- hydroxylated α-cristobalite SiO$_2$(101) (single silanols, 4.9 OH/nm²), band of the bend of OH bonded to Si (mixed with the Si-O stretch of OH bonded to Si; motion of the slab's own bonds; the higher in wavenumber of 2 such; one mode per cell) at the reacting site before the step O-MoCl4* + H2O → O-MoCl3(OH)* + HCl (earlier: MoCl5 binds at O-H and loses Cl as HCl), 1.6 nm² surface cell: DFT (PBEsol) (remark: not checked against measurements) infrared intensity (per cell, field normal to the surface) 15 km/mol